DFT results

With r²SCAN, we obtain for Ba2Ni2CuN2 (Cmce) a Ba 5d partial density of states at the Fermi level per eV per Ba atom of 0.27, a Ni 3d partial density of states at the Fermi level per eV per Ni atom of 0.46, a Cu 3d partial density of states at the Fermi level per eV per Cu atom of 0.064 and a N 2p partial density of states at the Fermi level per eV per N atom of 0.21.

With r²SCAN, we obtain for Mg₅TaIr₆ (#71) a Ta 5d partial density of states at the Fermi level per eV per Ta atom of 0.36 and an Ir 5d partial density of states at the Fermi level per eV per Ir atom of 0.33.